DFT results

| Formula | Symmetry | System | Method | Remark | Result |
|---|---|---|---|---|---|
| 3C-SiC | F-43m | Mg on Si's site, net spin 2 μB at charge 0 and 1 μB at charge -1 | DD-r2SCAN | the carrier changes its orbital on the way; such barriers missed their lab check, and real ones can be far lower | Marcus barrier height for electron trapping at the defect with charge 0 1.22 eV; non-radiative hole-capture barrier by Marcus theory, starting from charge state -1 0.27 eV |
| diamond-cubic Ge | - | fluorine–sulfur complex (F<sub>i</sub>–S<sub>Ge</sub>), total spin moment of 1 μB in the 0 charge state and 0 μB in the -1 charge state | HISS | one charge is never the lowest (negative U); it has rearranged away from the named sites; one vibration describes it poorly; from an extrapolated curve; such barriers missed their lab check, and real ones can be far lower | Marcus barrier height for electron trapping at the defect with charge 0 0.04 eV; classical barrier for hole capture at charge state -1 (configuration-coordinate diagram) 0.17 eV; non-radiative hole-capture barrier by Marcus theory, starting from charge state -1 0.08 eV |